Calculated properties

Ta7NbPt4 (I4mm) / optB88-vdW (remark: doubtful: it includes the strain energy of another functional's geometry) / energy of mixing ΔE<sub>mix</sub> (reference states: Nb<sub>2</sub>Pt and Ta<sub>2</sub>Pt, both in space group P4/nmm) -6.271 meV per atom